First-principles data

With r2SCAN+rVV10, we obtain for a (0001) slab of CuSb<sub>3</sub> (R-3m) a surface energy per unit area of 0.56 J/m².

Calculations on BiTe<sub>2</sub>S<sub>6</sub> (C2/m) with vdW-DF-cx yield an E<sub>f</sub> of -0.02 eV atom⁻¹.

Calculations on hexagonal FeGe (P6/mmm) (gap: HSE06) with Meep, on r2SCAN yield a mask ΔBF between two pitches of 8.6 nm and a photomask dense-line image contrast of 93.1 %.

With DFT (r2SCAN), we obtain for MnFe2Co3 (P4/mmm) a middle principal plasma frequency normalised by the highest of 0.94, a solar absorptivity of a planar surface of 42 %, a visible light transmittance of a film 10 nm thick of 20 %, a LSPR quality factor −ε′/ε″ (λ = 300 nm) of 0.66, a reflectivity at 300 nm of 63 % and a reflectance difference between polarizations at 300 nm of 3 points.